First-principles data

According to r2SCAN+rVV10, the band of the N-H stretch of weakly hydrogen-bonded NH bonded to Ga and Si (one mode per cell) at the reacting site after the step N-H* + SiMe3(NMe2) → N-SiMe3* + HNMe2 on GaN(10$\bar{1}$0) slab with a single H adsorbed on every top-layer N and a single NH$_2$ on every top-layer Ga (in-plane cell area of 1.0 nm²) (remark: the product may have lower forms) has a mean length of the bonds involved in the stretch of 1.021 angstrom, a longitudinal interatomic force constant (Cartesian IFC) of the bond of 38.9 eV/Å² and a d(H···N) of 2.38 angstrom. At the ωB97M-V//ωB97X-D3(BJ) level, the reactant complex of the gas-phase ligand exchange ReF6 + TiCl4 → ReClF5 + TiCl3F (doublet) (remark: not checked against measurements; strong spin-orbit coupling is left out) shows a 298 K enthalpy referenced to the isolated reactants of -8.8 kJ mol⁻¹. According to B2GP-PLYP-D3(BJ)//ωB97X-D3(BJ), the gas-phase dissociative electron attachment e⁻ + Cu(nacnac)(NCMe) → Cu(NCMe) + nacnac⁻ (NCMe: acetonitrile, nacnac: N,N'-dimethyl-2,4-pentanediiminato) (remark: not checked against measurements) has a thermodynamic threshold (T = 0 K) of 2.64 eV. At the optB86b-vdW on r2SCAN geometries level, vacancy-mediated migration of platinum in Ru$_2$Al$_3$ (I4/mmm) (occupying the Ru lattice site, associated with a missing Ru atom) (remark: the same calculation in r2SCAN missed its lab check; an upper bound) shows an extrinsic diffusion activation energy (fixed vacancy concentration) of 3.07 eV.